{"compound": "clean Cu(111)", "system": "reaction [C6H6N]* + TiI4 → I* + [C6H6N]TiI3 at a full inhibitor layer of aniline (bound by aniline → C6H6N* + ½ H2; 5.4 per nm²), less one molecule per cell,, 1.48 nm² surface unit cell, gas-phase pressure of 10 Pa", "method": "transition-state theory on r2SCAN+rVV10", "remark": "not checked against measurements; a lower path may exist; from a constrained structure, not a true saddle; with estimated vibrations", "log10 of the pre-exponential factor for the reaction from the adsorbed state in s⁻¹ at 400 °C": 13.1, "common logarithm of the forward reaction rate coefficient (per second, from the adsorbed state) at 400 °C": -4.3}
{"compound": "bare W(110)", "system": "reaction Hf(MeCp)2Me2 → Hf(MeCp)Me2* + MeCp* (Hf(MeCp)2Me2 = dimethylbis(methylcyclopentadienyl)hafnium) at a full inhibitor layer of butanethiol (bound by BuSH → C4H9S* + ½ H2; 6.1 per nm²), 1.48 nm² cell, gas at 10 Pa", "method": "transition-state theory on r2SCAN+rVV10", "remark": "not checked against measurements; a structure isn't fully relaxed; a surface atom is drawn up, over an unknown barrier; from a constrained structure, not a true saddle; its electronic state is in doubt; the inhibitors move aside, over an unknown barrier; the top may be a constrained point on the way into the layer; with estimated vibrations", "log10 of the pre-exponential factor for the reaction from the adsorbed state in s⁻¹ at 250 °C": 11.3, "common logarithm of the forward reaction rate coefficient (per second, from the adsorbed state) at 250 °C": -82.8}
{"compound": "clean Ru(0001)", "system": "reaction [C6H5N]H* + Rh(acac)3 → [C6H5N]Rh(acac)2* + Hacac (Rh(acac)3 = tris(acetylacetonato)rhodium) at a full inhibitor layer of aniline (bound by aniline → C6H6N* + ½ H2; 1.9 per nm²), 1.57 nm² surface unit cell, gas-phase pressure of 10 Pa", "method": "transition-state theory on r2SCAN+rVV10", "remark": "not checked against measurements; the top may be a constrained point on the way into the layer; with estimated vibrations", "log10 of the pre-exponential factor for the reaction from the adsorbed state in s⁻¹ at 250 °C": 9.1, "common logarithm of the forward reaction rate coefficient (per second, from the adsorbed state) at 250 °C": -2.9}
{"compound": "bare TiN(100)", "system": "reaction [C2H3O2]* + Ru(EtCp)(NC4H4) → EtCp* + [C2H3O2]Ru(NC4H4)* (Ru(EtCp)(NC4H4) = (ethylcyclopentadienyl)(pyrrolyl)ruthenium) at a full inhibitor layer of acetic acid (bound by AcOH → C2H3O2* + ½ H2; 5.6 per nm²), 1.78 nm² cell, gas at 10 Pa", "method": "transition-state theory on r2SCAN+rVV10", "remark": "not checked against measurements; from a constrained structure, not a true saddle; its electronic state is in doubt; with estimated vibrations", "log10 of the pre-exponential factor for the reaction from the adsorbed state in s⁻¹ at 250 °C": 13.1, "common logarithm of the forward reaction rate coefficient (per second, from the adsorbed state) at 250 °C": -35.7}
{"compound": "amorphous SiO2 with 4.1 OH per nm²", "system": "reaction O-[C3H9Si]* + Si(NCO)4 → O-Si(NCO)3* + [C3H9Si]NCO at a full inhibitor layer of (dimethylamino)trimethylsilane (bound by SiMe3(NMe2) + H* → SiC3H9* + C2H7N; 2.8 per nm²), less one molecule per cell,, 1.45 nm² cell, gas at 10 Pa", "method": "transition-state theory on r2SCAN+rVV10", "remark": "not checked against measurements; one patch of a glass that a learned potential made; the slab has a lower form; with estimated vibrations", "log10 of the pre-exponential factor for the reaction from the adsorbed state in s⁻¹ at 250 °C": 11.1, "common logarithm of the forward reaction rate coefficient (per second, from the adsorbed state) at 250 °C": -11.9}
{"compound": "amorphous HfO2 surface bearing 6.7 OH groups per nm²", "system": "reaction O-H* + HfCl4 → O-HfCl3* + HCl at a full inhibitor layer of butyl(dimethylamino)dimethylsilane (bound by SiMe2(nBu)(NMe2) + H* → SiC6H15* + C2H7N; 2.5 per nm²), 1.19 nm² surface unit cell, gas-phase pressure of 10 Pa", "method": "transition-state theory on r2SCAN+rVV10", "remark": "not checked against measurements; from a constrained structure, not a true saddle; one patch of a glass that a learned potential made; the top may be a constrained point on the way into the layer; with estimated vibrations", "log10 of the pre-exponential factor for the reaction from the adsorbed state in s⁻¹ at 250 °C": 10.9, "common logarithm of the forward reaction rate coefficient (per second, from the adsorbed state) at 250 °C": -2.0}